Computed values

With r2SCAN+rVV10, we obtain for the (0001) surface of AgSbTe [P3m1] a γ_surf of 0.3 J/m².